{"formula": "Ba2O6PbZr", "sg": "No. 225", "xc": "r²SCAN", "crystal density [g/cc]": 7.264, "⟨dNN⟩ [Å]": 2.275, "a-axis lattice constant [Å]": 8.489, "average of the 6 shortest interatomic distances from the Pb site [Å]": 2.161}
{"formula": "Na2NiF5", "sg": "C2/m", "xc": "PBE+U", "E_f [eV per atom]": -2.47}